compound  symmetry  system  theory  result
HfTi2N  Cmmm  spin-orbit: if heavy  the Boltzmann equation for a metal (on r2SCAN's electron-phonon coupling, with PBEsol's spin-orbit correction)  resistivity due to phonon scattering at 300 K, calculated with the r2SCAN functional and any correction for spin-orbit interaction 21.97 uOhm cm; phonon contribution to the resistivity at T = 300 K along the best-conducting axis 18.42 uOhm cm; electrical resistivity anisotropy ratio (max/min) 1.70; electron mean free path λ at 300 K (r2SCAN, with any SOC correction) 8.8 nm; electron transport relaxation time τtr at 300 K (Drude model, r2SCAN, incl. any SOC correction) 17.7 fs; r2SCAN resistivity of a square wire of width 8 nm at 300 K, including any spin-orbit correction 35.1 uOhm cm
ZrIn2Se3  P21/m  -  r2SCAN+rVV10  shear modulus 12 GPa; modulus of elasticity in tension 30 GPa